formula & space group & method & remark & formation energy from the elements [eV per atom] \\
\hline
Li$_{2}$BrI & Cm & WC & doubtful: it includes the strain energy of another functional's geometry & -1.5 \\
La$_{4}$AsPTe$_{2}$ & Pmm2 & LDA+SOC & doubtful: it includes the strain energy of another functional's geometry & -1.6 \\
Y$_{4}$CSeS & Imma & r2SCAN meta-GGA & - & -1.4 \\
TiOsRuSi & F-43m & DFT-LDA & - & -0.8 \\
RbKAu$_{2}$ & Amm2 & r2SCAN meta-GGA & - & -0.3 \\
Ti$_{5}$VIr$_{6}$ & Immm & MS1 & doubtful: it includes the strain energy of another functional's geometry & -0.9 \\
PtAl3 & Pnma & DFT (PBEsol) & - & -0.7 \\
Sr2IrZn & R3m & r2SCAN meta-GGA & - & -0.4 \\
Hf$_{2}$FeCoNi$_{5}$ & P-1 & MACE-MPA-0 (machine-learned potential) & - & -0.4 \\
LaInZnTe2Se & No. 6 & HSE06 hybrid DFT & - & -1.1 \\
Sc$_{2}$Cu$_{4}$Al$_{5}$Ga & Cmmm & mBEEF & doubtful: it includes the strain energy of another functional's geometry & -0.4 \\
Ti$_{3}$Ir & Immm & r²SCAN+SOC & doubtful: it includes the strain energy of another functional's geometry & -0.6 \\